Simulation summary

## a-SiO2 (1.4 free OH nm⁻²), etch step (*O)3SiF + HF(g) → (*O)2SiF2 + *OH (HF breaking the Si-O back bond), central Si with r(Si–F) = 1.58 Å and r(Si–O) = 1.62, 1.64, 1.66 Å before reaction, scissile bond 1.66 Å, A_cell = 1.45 nm²
r2SCAN+rVV10 results
remark: one patch of a glass that a learned potential made; one site of one small amorphous model; the surface is metastable, as it has a lower form; charges from the smooth valence density
net Bader charge on the Si atom involved in the reaction at the transition state: 3.24 e
net Bader charge on the O atom involved in the reaction at the transition state: -1.54 e
net Bader charge on the F atom involved in the reaction at the transition state: -0.80 e
net Bader charge on the H atom involved in the reaction at the transition state: 0.69 e

## non-crystalline Si3N4 with 4.3 surface NH2 and 4.3 surface NH per square nanometer, reaction APTES → SiC9H23NO3* (in which the surface's N-Si bond parts; APTES = (3-aminopropyl)triethoxysilane), cell footprint 1.16 nm²
r2SCAN+rVV10 results
remark: one patch of a glass that a learned potential made; the slab has a lower form
net Bader charge of the reacting Si atom at the TS: 3.12 e

## H-covered 4H-SiC(000-1) with bilayer steps, apart from the reacting sites, reaction CH3Cl(g) → CH3* + Cl* (dissociative adsorption; CH3 goes to the C atom and Cl to the Si atom) at an atom of a step's edge and a top atom bonded to it (bare Si and bare C), cell cross-section 2.62 nm² parallel to the surface
r2SCAN+rVV10 results
net Bader charge of the reacting Si atom at the saddle point: 2.87 e
net Bader charge of the reacting Cl atom at the saddle point: -0.58 e

## amorphous Al2O3 with 7.2×10¹⁴ OH/cm², reaction O-[C3H7Cl2Si]* + MoO2Cl2 → O-MoOCl2(O[C3H7Cl2Si])* at a full inhibitor layer of trichloro(propyl)silane (bound by Si(nPr)Cl3 + H* → SiC3H7Cl2* + HCl; 2.7 per nm²), cell footprint 1.11 nm²
r2SCAN+rVV10 results
remark: an unconfirmed saddle; one patch of a glass that a learned potential made; the slab has a lower form
net Bader charge of the reacting Si atom at the TS: 3.01 e
net Bader charge of the reacting Mo atom at the TS: 2.62 e

## amorphous TiO2 with 4.1×10¹⁴ OH/cm², reaction O-[C4H12NSi]* + MoO2Cl2 → O-MoOCl2(O[C4H12NSi])* at a full inhibitor layer of bis(dimethylamino)dimethylsilane (bound by SiMe2(NMe2)2 + H* → SiC4H12N* + C2H7N; 2.0 per nm²), less one molecule per cell,, cell footprint 1.46 nm²
r2SCAN+rVV10 results
remark: one patch of a glass that a learned potential made
net Bader charge of the reacting Si atom at the TS: 3.07 e
net Bader charge of the reacting Mo atom at the TS: 2.58 e

## clean W(110) surface, reaction C5H13O2Si* + H2 → C5H14O2Si + H* at a full inhibitor layer of trimethoxy(propyl)silane (bound by Si(nPr)(OMe)3 → SiC5H13O2* + CH2O* + ½ H2; 2.0 per nm²), cell footprint 1.48 nm²
r2SCAN+rVV10 results
remark: the reference surface relaxed to a lower form
net Bader charge of the reacting Si atom at the TS: 2.21 e

## a-Si2N2O surface with 1.7 NH2 nm⁻², 3.4 OH nm⁻² and 3.4 NH nm⁻², reaction PH3 → PH2* + H* (with the H going to the surface's N or O, opening one of the surface's Si-N bonds), cell footprint 1.18 nm²
r2SCAN+rVV10 results
remark: one patch of a glass that a learned potential made; the slab has a lower form
net Bader charge of the reacting Si atom at the TS: 3.23 e
net Bader charge of the reacting N atom at the TS: -1.70 e
net Bader charge of the reacting P atom at the TS: 0.44 e
net Bader charge of the reacting H atom at the TS: 0.44 e

## (2×1)-O/Mo(110) with 1/2 ML of O at 3-fold sites, reaction SiMe3(NMe2) → SiMe3* + NMe2* (SiMe3(NMe2) = (dimethylamino)trimethylsilane), cell footprint 1.12 nm²
r2SCAN+rVV10 results
net Bader charge of the reacting Si atom at the TS: 2.96 e
net Bader charge of the reacting N atom at the TS: -1.23 e